crystal	symmetry	theory	remark	result
hydrogen	I4/mmm, #139	HSE06+D3	doubtful: two programs disagree under rVV10	cell length a 3.172 Å; c 4.195 Å; average distance from each atom to its closest neighbor 0.744 Å; minimum distance from H to its nearest neighbors 0.744 Å; longest H–neighbour distance in the first coordination sphere 0.744 Å
Co1 Ni2 Pt1 Si2	P4mm, #99	rev-vdW-DF2	-	formation energy -0.51 eV/atom
Ag2 Ga2 S1 Te3	C2, #5	PBEsol	-	mean atomic volume 27.3 Å³/atom
Ba1 Pt1 Te1	P63/mmc, #194	PET-OMAD-S (machine-learned potential)	-	mean atomic volume 28.2 Å³/atom
Fe2 Pd1 Pt1	P4/mmm, #123	HLE17	-	density of electronic states g(E) within roughly 0.2 eV on either side of the Fermi level 0.774 states/eV per atom; mean Fermi velocity ⟨vF⟩ 3.950 10⁵ m/s; DOS spin polarization near EF -72.79 %; largest local magnetic moment (spin contribution) 3.145 μ_B
Al1 Au1 Cs1 F6	C2, #5	r2SCAN	-	lowest zone-centre optic mode frequency (negative when imaginary) -35.01 cm⁻¹
L12 Au3Ni	-	r2SCAN	-	ρ 17.08 g/cm^3; average distance from each atom to its closest neighbor 2.816 Å; cell length a 3.983 Å; average of the 12 shortest interatomic distances from the Ni site 2.816 Å
V3 W5	P4/mmm, #123	HSE06	-	mean atomic volume 14.7 Å³/atom